Calculations on GaIn<sub>2</sub> [I4/mcm, tetragonal] with r²SCAN+rVV10 yield a magnetization M of 0.0 μB/atom.

With r2SCAN, we obtain for Ni<sub>2</sub>CuO<sub>4</sub> [Fd-3m, cubic] a magnetization M of 0.1 μB/atom.

Calculations on Ta<sub>4</sub>GaTe<sub>6</sub>Se<sub>2</sub> [Imm2, orthorhombic] with r²SCAN+rVV10 (remark: the magnetic order is undecided) yield a magnetization M of 0.1 μB/atom.

With HSE06, we obtain for Sc<sub>2</sub>Ba<sub>2</sub>O<sub>5</sub> [Ima2, orthorhombic] a magnetization M of 0.0 μB/atom.